Calculations on orthorhombic CdCaK2P2 (space group Ibam, #72) with r2SCAN+rVV10 yield a distance to the next valence band of 0.18 eV.
Calculations on rhombohedral Sr4P2IBr (space group R-3m, #166) with r2SCAN+rVV10 yield a distance to the next valence band of 0.00 eV.
Calculations on rhombohedral NiMgLa2O6 (space group R-3, #148) with r2SCAN+U yield a distance to the next valence band of 0.07 eV.
Calculations on monoclinic Li2K3IO6 (space group C2/m, #12) with r2SCAN meta-GGA yield a distance to the next valence band of 0.16 eV.
Calculations on orthorhombic SnMgBaS4 (space group Fdd2, #43) with r2SCAN+rVV10 yield a distance to the next valence band of 0.00 eV.
Calculations on NaLi3Zn4F12 (space group Im-3) with r2SCAN meta-GGA yield a distance to the next valence band of 0.00 eV.
Calculations on orthorhombic PdHgCsF5 (space group Imma, #74) with r2SCAN meta-GGA yield a distance to the next valence band of 0.62 eV.
Calculations on orthorhombic Sc2BiSbO8 (space group Cmmm, #65) with r2SCAN meta-GGA yield a distance to the next valence band of 0.55 eV.